Relaxed structures from a DFT study of CH2 on Te's site in free-standing monolayer 2H-MoTe2

They can include metastable forms and reference structures, such as a clean host or a free molecule. Learned potentials proposed many of the starting structures, and made any amorphous part.

A slab (CH2Mo36Te71, charge +2), relaxed in r2SCAN+rVV10:
110
Lattice="21.2375 0 0 -10.6187 18.3922 0 0 0 20" pbc="T T F"
Te 0.008 2.049 7.917
Te 17.702 2.047 8.129
Te -1.761 5.096 8.14
Te -8.856 17.386 8.139
Te 5.302 17.367 8.148
Te 8.853 17.373 8.129
Te 7.071 2.048 8.182
Te 10.62 2.049 8.189
Te 14.157 2.043 8.171
Te 3.526 2.051 8.16
Te 1.77 5.095 8.16
Te 5.314 5.112 8.166
Te 8.848 5.109 8.189
Te 12.388 5.114 8.185
Te 15.933 5.113 8.163
Te -3.541 8.169 8.182
Te 0.002 8.183 8.157
Te 3.538 8.167 8.181
Te 7.079 8.176 8.19
Te 10.623 8.177 8.195
Te 14.159 8.172 8.189
Te -5.311 11.239 8.195
Te -1.775 11.235 8.182
Te 1.766 11.241 8.183
Te 5.314 11.239 8.188
Te 8.851 11.238 8.185
Te 12.387 11.243 8.19
Te -7.086 14.308 8.181
Te -3.546 14.305 8.183
Te -0.001 14.305 8.186
Te 3.536 14.299 8.176
Te 7.077 14.307 8.171
Te 10.625 14.307 8.163
Te -5.301 17.369 8.158
Te -1.773 17.368 8.183
Te 1.762 17.372 8.177
Mo 17.705 0.006 9.923
Mo -0.01 0.159 9.871
Mo -1.636 2.978 9.872
Mo 1.625 2.984 9.902
Mo -0.007 6.128 9.938
Mo -7.085 18.388 9.938
Mo 7.07 0.001 9.975
Mo 10.613 0.001 9.981
Mo 5.288 3.082 9.969
Mo 8.842 3.064 9.984
Mo 12.403 3.073 9.98
Mo 15.945 3.071 9.951
Mo -3.52 6.103 9.96
Mo 3.544 6.106 9.969
Mo 7.075 6.129 9.985
Mo 10.616 6.13 9.989
Mo 14.169 6.12 9.981
Mo -1.762 9.181 9.974
Mo 1.765 9.189 9.974
Mo 5.302 9.192 9.984
Mo 8.849 9.196 9.989
Mo 12.397 9.202 9.991
Mo 15.927 9.186 9.987
Mo -3.534 12.265 9.986
Mo -0.009 12.258 9.981
Mo 3.539 12.258 9.981
Mo 7.09 12.272 9.98
Mo 10.613 12.276 9.981
Mo 14.151 12.267 9.987
Mo -5.321 15.341 9.975
Mo -1.776 15.323 9.982
Mo 1.778 15.333 9.978
Mo 5.306 15.338 9.965
Mo 8.863 15.339 9.951
Mo -8.865 15.359 9.96
Mo 3.549 18.385 9.965
C -0.134 1.966 11.05
H 0.819 2.517 11.485
Te 3.472 2.04 11.714
Te 17.786 2.052 11.705
Te -1.719 4.997 11.719
Te 1.733 5.055 11.714
Te 8.898 17.443 11.704
Te -8.921 17.472 11.719
Te 7.056 2.046 11.771
Te 10.624 2.047 11.776
Te 14.189 2.041 11.762
Te 5.298 5.103 11.784
Te 8.843 5.105 11.785
Te 12.396 5.108 11.784
Te 15.955 5.093 11.767
Te -3.525 8.142 11.769
Te 0.001 8.145 11.767
Te 3.528 8.155 11.771
Te 7.073 8.174 11.784
Te 10.622 8.176 11.787
Te 14.164 8.164 11.787
Te -5.309 11.24 11.781
Te -1.771 11.225 11.78
Te 1.766 11.233 11.776
Te 5.315 11.244 11.777
Te 8.85 11.248 11.784
Te 12.382 11.252 11.786
Te -7.102 14.335 11.77
Te -3.553 14.313 11.779
Te 0.002 14.307 11.775
Te 3.548 14.309 11.774
Te 7.092 14.334 11.762
Te 10.618 14.337 11.768
Te -5.334 17.386 11.767
Te -1.779 17.371 11.777
Te 1.777 17.378 11.774
Te 5.34 17.388 11.753
H -0.455 1.78 12.083

A slab (CH2Mo36Te71, charge +1, net moment 1 μB), relaxed in r2SCAN+rVV10:
110
Lattice="21.2375 0 0 -10.6187 18.3922 0 0 0 20" pbc="T T F"
Te 0.008 2.05 7.923
Te 17.704 2.047 8.132
Te -1.762 5.099 8.142
Te -8.855 17.384 8.141
Te 5.301 17.367 8.149
Te 8.853 17.376 8.132
Te 7.072 2.048 8.185
Te 10.619 2.049 8.189
Te 14.159 2.045 8.175
Te 3.526 2.052 8.162
Te 1.769 5.095 8.162
Te 5.312 5.112 8.168
Te 8.849 5.111 8.192
Te 12.389 5.113 8.188
Te 15.931 5.114 8.164
Te -3.54 8.168 8.185
Te 0 8.184 8.159
Te 3.538 8.168 8.185
Te 7.08 8.175 8.193
Te 10.622 8.177 8.195
Te 14.16 8.175 8.192
Te -5.312 11.24 8.194
Te -1.774 11.238 8.186
Te 1.768 11.24 8.186
Te 5.313 11.239 8.188
Te 8.852 11.239 8.188
Te 12.388 11.242 8.192
Te -7.086 14.31 8.184
Te -3.545 14.304 8.186
Te -0.002 14.305 8.186
Te 3.537 14.301 8.179
Te 7.08 14.307 8.175
Te 10.624 14.307 8.163
Te -5.302 17.368 8.159
Te -1.772 17.371 8.186
Te 1.764 17.372 8.18
Mo 3.534 -0.002 9.938
Mo 17.702 0.004 9.923
Mo -0.005 0.155 9.873
Mo -1.639 2.985 9.873
Mo 1.627 2.984 9.904
Mo -0.006 6.129 9.938
Mo 7.066 0 9.974
Mo 10.616 0.003 9.981
Mo 5.288 3.082 9.969
Mo 8.843 3.065 9.984
Mo 12.398 3.07 9.98
Mo 15.949 3.075 9.951
Mo -3.524 6.101 9.96
Mo 3.542 6.107 9.969
Mo 7.071 6.127 9.985
Mo 10.619 6.133 9.989
Mo 14.169 6.123 9.981
Mo -5.307 9.191 9.987
Mo -1.762 9.184 9.974
Mo 1.763 9.187 9.974
Mo 5.304 9.193 9.984
Mo 8.85 9.198 9.989
Mo 12.393 9.2 9.991
Mo -7.084 12.268 9.987
Mo -3.539 12.263 9.985
Mo -0.005 12.261 9.981
Mo 3.54 12.26 9.981
Mo 7.086 12.27 9.98
Mo 10.616 12.277 9.98
Mo -5.318 15.342 9.974
Mo -1.774 15.325 9.981
Mo 1.774 15.33 9.978
Mo 5.309 15.34 9.965
Mo 8.866 15.342 9.95
Mo -8.868 15.357 9.96
Mo 3.549 18.388 9.965
C -0.135 1.967 11.044
H 0.816 2.516 11.483
Te 3.473 2.04 11.713
Te 17.786 2.051 11.703
Te -1.721 5.002 11.718
Te 1.732 5.055 11.713
Te 8.898 17.445 11.703
Te -8.918 17.468 11.718
Te 7.057 2.046 11.768
Te 10.623 2.047 11.776
Te 14.19 2.044 11.758
Te 5.296 5.103 11.783
Te 8.844 5.107 11.781
Te 12.397 5.107 11.781
Te 15.953 5.094 11.767
Te -3.525 8.142 11.766
Te -0.001 8.147 11.766
Te 3.529 8.156 11.768
Te 7.074 8.174 11.781
Te 10.621 8.177 11.786
Te 14.165 8.167 11.783
Te -5.31 11.241 11.781
Te -1.771 11.228 11.776
Te 1.767 11.233 11.773
Te 5.313 11.244 11.776
Te 8.851 11.25 11.78
Te 12.384 11.252 11.782
Te -7.102 14.336 11.766
Te -3.551 14.312 11.775
Te 0.001 14.307 11.775
Te 3.548 14.311 11.77
Te 7.094 14.334 11.758
Te 10.617 14.336 11.767
Te -5.336 17.385 11.766
Te -1.779 17.374 11.773
Te 1.778 17.377 11.77
Te 5.338 17.388 11.753
H -0.457 1.781 12.077

A slab (CH2Mo36Te71), relaxed in r2SCAN+rVV10:
110
Lattice="21.2375 0 0 -10.6187 18.3922 0 0 0 20" pbc="T T F"
Te 0.007 2.047 7.928
Te 17.704 2.045 8.136
Te -1.763 5.099 8.143
Te -8.854 17.38 8.143
Te 8.853 17.375 8.136
Te 3.526 2.05 8.164
Te 7.074 2.045 8.19
Te 10.618 2.046 8.189
Te 14.161 2.045 8.18
Te 1.769 5.093 8.163
Te 5.311 5.109 8.171
Te 8.85 5.111 8.197
Te 12.391 5.111 8.195
Te 15.93 5.113 8.166
Te -3.539 8.167 8.19
Te -0.002 8.183 8.161
Te 3.538 8.168 8.19
Te 7.082 8.174 8.198
Te 10.622 8.176 8.196
Te 14.16 8.176 8.197
Te -5.312 11.238 8.195
Te -1.774 11.239 8.191
Te 1.769 11.238 8.191
Te 5.311 11.238 8.19
Te 8.852 11.24 8.195
Te 12.391 11.24 8.197
Te -7.085 14.309 8.19
Te -3.542 14.302 8.191
Te -0.003 14.303 8.187
Te 3.538 14.302 8.187
Te 7.082 14.306 8.181
Te 10.623 14.304 8.167
Te -5.303 17.364 8.161
Te -1.771 17.37 8.191
Te 1.766 17.37 8.187
Te 5.3 17.365 8.152
Mo 17.699 0 9.926
Mo -0.002 0.148 9.874
Mo -1.642 2.99 9.874
Mo 1.629 2.984 9.904
Mo -0.004 6.127 9.938
Mo -7.084 18.39 9.938
Mo 10.618 0.005 9.983
Mo 5.288 3.08 9.97
Mo 8.846 3.064 9.986
Mo 12.393 3.063 9.982
Mo 15.952 3.076 9.953
Mo 3.541 6.104 9.97
Mo 7.067 6.123 9.987
Mo 10.621 6.134 9.991
Mo 14.172 6.126 9.983
Mo 17.711 6.097 9.962
Mo -5.305 9.192 9.989
Mo -1.761 9.184 9.976
Mo 1.759 9.183 9.976
Mo 5.307 9.194 9.986
Mo 8.853 9.196 9.991
Mo 12.389 9.196 9.993
Mo -7.08 12.267 9.989
Mo -3.544 12.258 9.987
Mo -0.002 12.261 9.984
Mo 3.543 12.258 9.983
Mo 7.08 12.266 9.982
Mo 10.621 12.276 9.983
Mo -5.315 15.34 9.976
Mo -1.771 15.325 9.984
Mo 1.767 15.325 9.981
Mo 5.313 15.34 9.968
Mo 8.87 15.343 9.953
Mo 12.366 15.355 9.962
Mo -3.556 18.388 9.976
Mo 3.553 18.389 9.968
C -0.137 1.964 11.038
H 0.815 2.512 11.479
Te 3.472 2.037 11.712
Te 17.787 2.048 11.703
Te -1.722 5.004 11.718
Te 1.731 5.052 11.712
Te 8.898 17.445 11.703
Te -8.916 17.464 11.717
Te 7.057 2.043 11.766
Te 10.622 2.044 11.779
Te 14.192 2.044 11.758
Te 5.294 5.1 11.783
Te 8.845 5.107 11.78
Te 12.399 5.105 11.778
Te 15.952 5.093 11.769
Te -3.524 8.139 11.764
Te -0.003 8.144 11.766
Te 3.529 8.155 11.766
Te 7.076 8.172 11.78
Te 10.621 8.175 11.789
Te 14.166 8.168 11.782
Te -5.311 11.239 11.784
Te -1.77 11.229 11.774
Te 1.769 11.231 11.772
Te 5.312 11.242 11.78
Te 12.387 11.249 11.782
Te 8.851 11.251 11.778
Te -7.101 14.336 11.765
Te -3.549 14.31 11.774
Te 0 14.305 11.779
Te 3.549 14.312 11.769
Te 7.097 14.333 11.758
Te 10.617 14.333 11.769
Te -5.337 17.382 11.766
Te -1.778 17.374 11.772
Te 1.78 17.375 11.769
Te 5.338 17.387 11.756
H -0.457 1.78 12.072

A slab (CH2Mo36Te71), relaxed in r2SCAN+rVV10:
110
Lattice="21.2375 0 0 -10.6187 18.3922 0 0 0 20" pbc="T T F"
Te 0.001 2.026 7.933
Te 3.523 2.052 8.223
Te 17.716 2.052 8.223
Te -1.806 5.13 8.182
Te 1.809 5.131 8.181
Te -8.846 17.367 8.215
Te 8.848 17.367 8.216
Te 7.073 2.046 8.29
Te 10.62 2.047 8.306
Te 14.167 2.046 8.29
Te 5.323 5.112 8.269
Te 8.853 5.11 8.308
Te 12.386 5.11 8.308
Te 15.917 5.112 8.269
Te -3.548 8.18 8.283
Te 0.001 8.168 8.256
Te 3.55 8.18 8.283
Te 7.085 8.177 8.306
Te 10.62 8.176 8.313
Te 14.154 8.178 8.306
Te -5.314 11.241 8.302
Te -1.77 11.237 8.295
Te 1.772 11.237 8.295
Te 5.316 11.241 8.302
Te 8.851 11.24 8.307
Te 12.389 11.24 8.307
Te -7.081 14.306 8.287
Te -3.538 14.302 8.297
Te 0.001 14.303 8.297
Te 3.541 14.302 8.297
Te 7.083 14.306 8.287
Te 10.62 14.301 8.266
Te -5.302 17.367 8.256
Te -1.768 17.371 8.298
Te 1.77 17.371 8.298
Te 5.304 17.367 8.256
Mo 0.002 0.167 9.93
Mo -1.6 2.998 9.935
Mo 1.601 2.999 9.935
H 0.001 4.104 9.871
Mo 3.522 0.006 10.017
Mo 17.717 0.007 10.017
Mo 0.002 6.085 10.008
Mo 3.533 6.106 10.049
Mo 17.707 6.107 10.049
Mo 7.061 -0.001 10.077
Mo 10.62 0.002 10.094
Mo 14.179 -0.001 10.076
Mo 5.267 3.074 10.052
Mo 8.839 3.064 10.096
Mo 12.401 3.064 10.096
Mo 15.974 3.075 10.052
Mo 7.071 6.127 10.092
Mo 10.62 6.132 10.106
Mo 14.169 6.127 10.092
Mo -5.306 9.193 10.094
Mo -1.762 9.171 10.072
Mo 1.764 9.172 10.072
Mo 5.308 9.193 10.094
Mo 8.851 9.198 10.106
Mo 12.389 9.198 10.106
Mo -7.081 12.27 10.095
Mo -3.541 12.255 10.092
Mo 0.001 12.255 10.09
Mo 3.543 12.255 10.092
Mo 7.082 12.27 10.095
Mo 10.62 12.278 10.091
Mo -5.316 15.342 10.075
Mo -1.769 15.325 10.091
Mo 1.771 15.325 10.091
Mo 5.319 15.343 10.075
Mo 8.873 15.353 10.051
Mo 12.366 15.354 10.051
C 0.001 2.009 10.974
Te 3.392 2.056 11.789
Te 17.848 2.056 11.79
Te -1.74 5.011 11.818
Te 1.742 5.011 11.819
Te 0.001 8.106 11.845
Te -8.925 17.479 11.791
Te 8.927 17.479 11.79
Te 7.028 2.046 11.864
Te 10.62 2.044 11.888
Te 14.212 2.046 11.864
Te 5.281 5.091 11.865
Te 8.839 5.104 11.893
Te 12.401 5.104 11.893
Te 15.959 5.091 11.865
Te -3.523 8.139 11.865
Te 3.525 8.139 11.865
Te 7.073 8.169 11.892
Te 10.62 8.176 11.902
Te 14.167 8.169 11.892
Te -5.311 11.242 11.889
Te -1.767 11.217 11.876
Te 1.769 11.217 11.876
Te 5.313 11.242 11.889
Te 8.852 11.256 11.891
Te 12.387 11.256 11.891
Te -7.105 14.346 11.864
Te -3.553 14.312 11.877
Te 0.001 14.301 11.885
Te 3.555 14.312 11.877
Te 7.107 14.345 11.864
Te 10.62 14.346 11.868
Te -5.355 17.396 11.855
Te -1.784 17.376 11.879
Te 1.787 17.376 11.879
Te 5.357 17.396 11.855
H 0.001 2.037 12.067

A slab (CH2Mo36Te71), relaxed in r2SCAN+rVV10:
110
Lattice="21.2375 0 0 -10.6187 18.3922 0 0 0 20" pbc="T T F"
Te 0.021 2.031 7.901
Te 17.716 2.038 8.12
Te 3.535 2.059 8.125
Te -1.756 5.095 8.119
Te 1.772 5.128 8.104
Te 15.934 5.105 8.145
Te 0 8.192 8.137
Te -8.865 17.366 8.125
Te -5.314 17.373 8.145
Te 5.294 17.361 8.138
Te 8.833 17.359 8.104
Te 7.079 2.048 8.165
Te 10.621 2.047 8.174
Te 14.166 2.044 8.164
Te 5.314 5.116 8.152
Te 8.851 5.111 8.181
Te 12.393 5.108 8.178
Te -3.536 8.168 8.164
Te 3.54 8.173 8.175
Te 7.081 8.177 8.18
Te 10.621 8.173 8.18
Te 14.161 8.171 8.177
Te -5.311 11.236 8.174
Te -1.774 11.245 8.173
Te 1.769 11.245 8.174
Te 5.31 11.239 8.179
Te 8.847 11.236 8.18
Te 12.388 11.236 8.181
Te -7.083 14.303 8.164
Te -3.546 14.308 8.175
Te -0.005 14.308 8.173
Te 3.535 14.303 8.173
Te 7.081 14.305 8.176
Te 10.615 14.297 8.152
Te -1.776 17.375 8.175
Te 1.764 17.371 8.174
Mo -0.046 0.108 9.846
Mo -1.611 2.974 9.847
Mo 1.653 3.05 9.845
Mo 3.518 0.013 9.914
Mo 5.293 3.079 9.941
Mo 15.964 3.067 9.934
Mo 0.012 6.132 9.908
Mo 3.525 6.097 9.944
Mo 17.714 6.098 9.933
Mo 12.369 15.332 9.941
Mo 8.871 15.357 9.944
Mo 7.084 18.379 9.908
Mo 7.057 0.005 9.957
Mo 10.614 0.006 9.968
Mo 14.171 -0.002 9.954
Mo 8.846 3.063 9.969
Mo 12.398 3.062 9.967
Mo 7.069 6.129 9.968
Mo 10.623 6.131 9.975
Mo 14.177 6.12 9.963
Mo -5.302 9.189 9.966
Mo -1.762 9.186 9.954
Mo 1.758 9.191 9.957
Mo 5.309 9.194 9.972
Mo 8.852 9.194 9.977
Mo 12.39 9.191 9.975
Mo -7.079 12.266 9.968
Mo -3.547 12.261 9.968
Mo -0.003 12.265 9.967
Mo 3.541 12.261 9.971
Mo 7.081 12.262 9.972
Mo 10.614 12.27 9.968
Mo -5.325 15.344 9.957
Mo -1.775 15.33 9.968
Mo 1.765 15.327 9.968
Mo 5.307 15.34 9.957
H 0.933 1.503 10.897
C -0.069 2.083 11.012
Te 7.051 2.048 11.749
Te 14.2 2.046 11.742
Te 17.816 2.045 11.677
Te 3.452 2.076 11.686
Te -1.712 5.006 11.678
Te 1.716 5.035 11.704
Te 15.963 5.089 11.745
Te -3.521 8.137 11.741
Te -0.003 8.143 11.741
Te 3.523 8.145 11.743
Te -7.097 14.326 11.749
Te 7.096 14.334 11.743
Te -8.921 17.428 11.686
Te -5.354 17.396 11.742
Te 5.335 17.388 11.742
Te 8.887 17.453 11.705
Te 10.623 2.046 11.763
Te 5.289 5.1 11.753
Te 8.844 5.106 11.763
Te 12.404 5.104 11.761
Te 7.075 8.17 11.767
Te 10.623 8.172 11.772
Te 14.171 8.163 11.761
Te -5.31 11.234 11.763
Te -1.773 11.229 11.754
Te 1.765 11.232 11.758
Te 5.308 11.24 11.767
Te 8.85 11.245 11.768
Te 12.388 11.244 11.762
Te -3.556 14.314 11.755
Te -0.005 14.308 11.763
Te 3.544 14.312 11.759
Te 10.616 14.326 11.753
Te -1.786 17.379 11.755
Te 1.777 17.378 11.754
H -0.158 2.135 12.099

A slab (CH2Mo36Te71), relaxed in r2SCAN+rVV10:
110
Lattice="21.2375 0 0 -10.6187 18.3922 0 0 0 20" pbc="T T F"
Te -0.001 2.042 7.93
Te 17.697 2.04 8.138
Te -1.771 5.095 8.144
Te -8.862 17.376 8.145
Te 8.846 17.37 8.138
Te 3.518 2.046 8.165
Te 7.066 2.041 8.192
Te 10.611 2.041 8.191
Te 14.154 2.041 8.181
Te 1.761 5.088 8.166
Te 5.302 5.105 8.172
Te 8.842 5.106 8.199
Te 12.383 5.106 8.196
Te 15.922 5.108 8.168
Te -3.547 8.162 8.191
Te -0.009 8.178 8.162
Te 3.531 8.163 8.191
Te 7.074 8.169 8.199
Te 10.614 8.171 8.197
Te 14.152 8.171 8.198
Te -5.32 11.233 8.196
Te -1.781 11.234 8.192
Te 1.762 11.233 8.193
Te 5.304 11.233 8.191
Te 8.844 11.236 8.196
Te 12.383 11.235 8.198
Te -7.093 14.304 8.191
Te -3.55 14.297 8.193
Te -0.011 14.298 8.188
Te 3.53 14.297 8.188
Te 7.075 14.302 8.181
Te 10.615 14.299 8.168
Te -5.311 17.36 8.162
Te -1.779 17.366 8.192
Te 1.758 17.365 8.188
Te 5.293 17.36 8.153
Mo -0.009 0.143 9.876
Mo -1.649 2.986 9.875
Mo 1.621 2.978 9.907
Mo -0.012 6.123 9.939
Mo -7.092 18.385 9.939
Mo 7.073 18.388 9.927
Mo 10.61 0 9.984
Mo 5.28 3.075 9.972
Mo 8.839 3.06 9.987
Mo 12.386 3.058 9.983
Mo 15.944 3.071 9.954
Mo 3.534 6.1 9.972
Mo 7.059 6.118 9.988
Mo 10.613 6.13 9.993
Mo 14.164 6.121 9.984
Mo 17.704 6.092 9.963
Mo -1.769 9.18 9.978
Mo 1.751 9.178 9.978
Mo 5.299 9.189 9.987
Mo 8.846 9.191 9.993
Mo 12.381 9.191 9.994
Mo 15.925 9.188 9.99
Mo -3.552 12.254 9.988
Mo -0.01 12.257 9.985
Mo 3.536 12.254 9.984
Mo 7.072 12.261 9.984
Mo 10.613 12.271 9.984
Mo 14.15 12.263 9.99
Mo -5.323 15.335 9.978
Mo -1.779 15.32 9.985
Mo 1.76 15.32 9.982
Mo 5.305 15.335 9.969
Mo 8.862 15.338 9.954
Mo 12.358 15.35 9.963
Mo -3.563 18.384 9.977
Mo 3.545 18.384 9.969
C -0.145 1.96 11.04
H 0.807 2.505 11.483
Te 3.464 2.033 11.714
Te 17.779 2.044 11.703
Te -1.73 4.999 11.719
Te 1.723 5.048 11.714
Te 8.89 17.44 11.704
Te -8.924 17.459 11.719
Te 7.05 2.039 11.767
Te 10.615 2.04 11.78
Te 14.184 2.04 11.759
Te 5.286 5.095 11.785
Te 8.838 5.102 11.782
Te 12.392 5.1 11.779
Te 15.944 5.088 11.77
Te -3.532 8.135 11.766
Te -0.011 8.139 11.768
Te 3.521 8.151 11.768
Te 7.068 8.167 11.781
Te 10.613 8.171 11.791
Te 14.158 8.163 11.783
Te -5.319 11.234 11.785
Te -1.778 11.224 11.776
Te 1.761 11.226 11.773
Te 5.304 11.237 11.781
Te 8.843 11.246 11.78
Te 12.379 11.244 11.783
Te -7.109 14.331 11.766
Te -3.557 14.305 11.775
Te -0.008 14.3 11.78
Te 3.541 14.307 11.77
Te 7.089 14.329 11.759
Te 10.609 14.329 11.77
Te -5.345 17.378 11.767
Te -1.786 17.369 11.774
Te 1.773 17.37 11.77
Te 5.33 17.382 11.757
H -0.472 1.772 12.07

A slab (CH2Mo36Te71), relaxed in HSE06:
110
Lattice="21.0747 0 0 -10.5374 18.2512 0 0 0 20" pbc="T T F"
Te 0.007 2.031 7.936
Te 17.569 2.028 8.136
Te -1.749 5.06 8.143
Te -8.786 17.248 8.143
Te 5.258 17.231 8.147
Te 8.784 17.243 8.135
Te 3.497 2.032 8.164
Te 7.018 2.03 8.187
Te 10.536 2.03 8.184
Te 14.053 2.03 8.176
Te 1.752 5.053 8.164
Te 5.269 5.07 8.165
Te 8.781 5.072 8.192
Te 12.295 5.071 8.189
Te 15.806 5.073 8.16
Te -3.512 8.103 8.186
Te -0.002 8.121 8.157
Te 3.51 8.104 8.187
Te 7.026 8.11 8.192
Te 10.539 8.113 8.189
Te 14.051 8.113 8.191
Te -5.272 11.152 8.188
Te -1.76 11.153 8.187
Te 1.755 11.152 8.187
Te 5.27 11.151 8.184
Te 8.783 11.154 8.189
Te 12.295 11.153 8.191
Te -7.032 14.2 8.186
Te -3.515 14.192 8.187
Te -0.003 14.194 8.182
Te 3.51 14.192 8.182
Te 7.028 14.197 8.177
Te 10.541 14.194 8.16
Te -5.262 17.231 8.157
Te -1.758 17.237 8.186
Te 1.752 17.237 8.183
Mo -0.002 0.146 9.868
Mo -1.63 2.967 9.868
Mo 1.617 2.961 9.902
Mo 15.829 3.055 9.942
Mo -0.004 6.085 9.93
Mo 8.804 15.223 9.942
Mo -7.026 18.247 9.93
Mo 7.021 18.249 9.917
Mo 10.536 0.005 9.971
Mo 8.779 3.041 9.973
Mo 12.297 3.039 9.97
Mo 5.246 3.058 9.959
Mo 17.571 6.049 9.95
Mo 3.515 6.055 9.96
Mo 7.011 6.076 9.974
Mo 10.538 6.088 9.978
Mo 14.063 6.079 9.97
Mo -5.266 9.122 9.976
Mo -1.747 9.114 9.964
Mo 1.743 9.113 9.965
Mo 5.266 9.124 9.973
Mo 8.785 9.124 9.978
Mo 12.292 9.125 9.979
Mo -7.026 12.172 9.976
Mo -3.518 12.164 9.975
Mo -0.002 12.168 9.972
Mo 3.516 12.163 9.971
Mo 7.024 12.171 9.97
Mo 10.539 12.181 9.97
Mo -5.274 15.223 9.964
Mo -1.757 15.207 9.972
Mo 1.752 15.207 9.969
Mo 5.271 15.223 9.957
Mo 12.268 15.234 9.95
Mo -3.529 18.246 9.965
Mo 3.525 18.247 9.956
C -0.138 1.948 11.03
H 0.817 2.496 11.469
Te 3.449 2.019 11.696
Te 7.003 2.028 11.746
Te 14.082 2.029 11.738
Te 17.647 2.032 11.685
Te -1.713 4.97 11.7
Te 1.717 5.018 11.696
Te -3.499 8.078 11.744
Te 3.501 8.093 11.746
Te -7.047 14.225 11.744
Te 3.521 14.201 11.749
Te 7.042 14.223 11.738
Te 1.766 17.241 11.749
Te -8.846 17.325 11.7
Te 5.294 17.252 11.739
Te 8.827 17.309 11.685
Te 10.54 2.029 11.76
Te 5.254 5.061 11.766
Te 8.777 5.068 11.76
Te 12.303 5.066 11.757
Te 15.827 5.055 11.751
Te -0.005 8.086 11.75
Te 7.021 8.109 11.76
Te 10.539 8.112 11.769
Te 14.056 8.106 11.761
Te -1.758 11.144 11.755
Te 1.755 11.145 11.753
Te -5.271 11.152 11.764
Te 5.271 11.156 11.76
Te 8.783 11.164 11.757
Te 12.291 11.162 11.761
Te -3.522 14.199 11.755
Te 0 14.195 11.76
Te 10.535 14.221 11.751
Te -5.293 17.246 11.75
Te -1.764 17.24 11.753
H -0.451 1.768 12.064

A slab (CH2Mo36Te71), relaxed in HSE06:
110
Lattice="21.0747 0 0 -10.5374 18.2512 0 0 0 20" pbc="T T F"
Te 0 2.013 7.944
Te 3.497 2.033 8.218
Te 17.577 2.033 8.218
Te -1.788 5.087 8.184
Te 1.789 5.087 8.184
Te 0 8.109 8.247
Te -8.778 17.236 8.213
Te -5.261 17.233 8.249
Te 5.261 17.233 8.249
Te 8.779 17.236 8.214
Te 7.017 2.03 8.283
Te 10.538 2.031 8.295
Te 14.058 2.03 8.283
Te 5.28 5.072 8.26
Te 8.784 5.07 8.296
Te 12.291 5.07 8.296
Te 15.795 5.072 8.26
Te -3.519 8.114 8.277
Te 3.519 8.114 8.277
Te 7.029 8.114 8.295
Te 10.538 8.112 8.299
Te 14.046 8.114 8.296
Te -5.273 11.154 8.291
Te -1.757 11.15 8.288
Te 1.757 11.15 8.288
Te 5.274 11.154 8.291
Te 8.782 11.154 8.295
Te 12.293 11.154 8.295
Te -7.028 14.197 8.279
Te -3.512 14.192 8.289
Te 0 14.193 8.288
Te 3.512 14.192 8.289
Te 7.029 14.197 8.279
Te 10.538 14.192 8.257
Te -1.754 17.237 8.289
Te 1.755 17.237 8.289
Mo 0.001 0.165 9.923
Mo -1.596 2.971 9.928
Mo 1.596 2.973 9.928
H 0 4.07 9.873
Mo 3.5 0.005 10.006
Mo 17.575 0.006 10.006
Mo 5.225 3.052 10.038
Mo 15.85 3.052 10.039
Mo 0.001 6.051 9.999
Mo 3.507 6.057 10.036
Mo 17.568 6.057 10.036
Mo 8.806 15.233 10.036
Mo 12.268 15.234 10.037
Mo 10.538 0.002 10.078
Mo 8.771 3.041 10.078
Mo 12.304 3.041 10.078
Mo 7.016 6.079 10.074
Mo 10.538 6.085 10.087
Mo 14.059 6.078 10.074
Mo -5.266 9.123 10.077
Mo -1.746 9.101 10.058
Mo 1.746 9.101 10.058
Mo 5.266 9.123 10.077
Mo 8.783 9.126 10.086
Mo 12.292 9.127 10.086
Mo -7.027 12.175 10.077
Mo -3.516 12.16 10.076
Mo 0 12.162 10.074
Mo 3.516 12.16 10.076
Mo 7.027 12.175 10.077
Mo 10.538 12.184 10.073
Mo -5.276 15.225 10.06
Mo -1.756 15.207 10.075
Mo 1.756 15.207 10.075
Mo 5.277 15.225 10.06
Mo -3.531 18.249 10.061
Mo 3.531 18.248 10.062
C 0 1.993 10.967
Te 3.373 2.038 11.773
Te 6.975 2.031 11.84
Te 14.1 2.031 11.84
Te 17.702 2.038 11.774
Te -1.727 4.974 11.798
Te 1.727 4.974 11.799
Te 5.242 5.053 11.845
Te 15.833 5.053 11.845
Te -3.497 8.076 11.842
Te 0 8.05 11.83
Te 3.498 8.076 11.841
Te -7.051 14.233 11.84
Te 7.052 14.233 11.84
Te 10.538 14.233 11.846
Te -8.854 17.341 11.772
Te -5.31 17.26 11.836
Te 5.311 17.26 11.836
Te 8.855 17.341 11.771
Te 10.537 2.029 11.864
Te 8.771 5.066 11.867
Te 12.304 5.066 11.867
Te 7.018 8.106 11.866
Te 10.538 8.113 11.876
Te 14.057 8.106 11.866
Te -1.754 11.132 11.853
Te 1.755 11.132 11.853
Te -5.272 11.155 11.865
Te 5.272 11.155 11.865
Te 8.784 11.168 11.865
Te 12.291 11.167 11.865
Te -3.525 14.201 11.854
Te 0 14.192 11.863
Te 3.526 14.201 11.853
Te -1.77 17.242 11.855
Te 1.77 17.242 11.855
H 0 2.022 12.056
